Computed values

## Ti4Al3 in P6/mmm, +2% [11-20] uniaxial strain, lateral dimensions fixed
vdW-DF-C09 results
density of electronic states g(E) within roughly 0.2 eV on either side of the Fermi level: 0.600 states/eV per atom

## AlTeS in P21/c
revTPSS results
cell volume per atom: 22.7 Å³ per atom

## BaCdAsF in P4/nmm, +1.5% uniaxial strain along [001], other dimensions held
evGW0@PBEsol results
calculated minimum vertical band gap: 1.681 eV

## Ge6H22N2O6P2 in P21/c
r2SCAN+D3(BJ) results
remark: doubtful
harmonic mean of the directional hole effective masses: 3.683 m0

## CoNi2Cu3Al6 in Pm, +1.5% equibiaxial strain in (001)
PET-OMat-S (machine-learned potential) results
elastic strain energy: 3.102 meV per atom
mean in-plane normal stress in the tension-positive convention: 2.676 GPa

## InAuS in R-3m
DFT (PBEsol) results
cell volume per atom: 23.7 Å³ per atom

## Ag5BiO5 in C2/m
DFT (r2SCAN) results
lattice parameter a: 11.44 angstrom
b lattice parameter: 4.404 angstrom
c-axis lattice parameter: 7.113 angstrom
mass density: 8.580 g/cm³
⟨d_NN⟩: 2.201 angstrom
interaxial angle β in the conventional cell: 116.5 °

## Sr2YVO6 in P21/c, at a pressure of 8 GPa
DFT (PBEsol) results
remark: doubtful
electron effective mass m*: 0.92 m0

## NaBiTi2O6 in Cmm2, same cell size and shape as NaBiSn2O6
mBJ results
remark: doubtful
electron effective mass m*: 1.41 m0

## Ta2Nb2Ru5 in Immm
PET-OMat-S (machine-learned potential) results
arithmetic mean of the Voigt and Reuss shear moduli: 81.48 GPa
E_Hill: 218.3 GPa
Hill-averaged Poisson ratio: 0.340
aggregate compressional wave velocity V_P: 5.244 km s⁻¹
transverse wave speed c_T in a polycrystalline solid: 2.583 km s⁻¹
θ_D^el: 343.3 K

## Cs3TlF4 in R3m
PBE0 results
calculated minimum vertical band gap: 6.546 eV

## TaSi7C3Ge5 in R3m
PET-MAD-S 1.6 (machine-learned potential) results
E_f: 0.30 eV per atom

## Mo3VS2Se6 in P3m1
rev-vdW-DF2 results
density of electronic states g(E) within roughly 0.4 eV on either side of the Fermi level: 0.514 states/eV per atom
spin polarisation of the electronic states near the Fermi level: 0.19 %
largest local magnetic moment (spin contribution): 0.281 Bohr magnetons

## Hf5RhRu4 in P4/mmm, biaxially strained by +2% in the (001) plane, cell otherwise fixed
DFT (r2SCAN) results
⟨d_NN⟩: 2.825 angstrom
shortest bond length from Rh to its first coordination sphere: 2.835 angstrom
longest Rh–X distance (X = first-shell neighbor): 2.835 angstrom

## Hf2MoPt in P4/mmm
hybrid DFT (HSE06) results
E_f: -0.68 eV per atom

## In5N2P2Sb in R3m
mBEEF results
calculated E_gap: 0.00 eV